MnTiVSe2S2 in Cm / r2SCAN / E_hull 0.0 meV atom⁻¹ / cohesive energy Ec 4.63 eV/atom / ρ 4.64 g/cc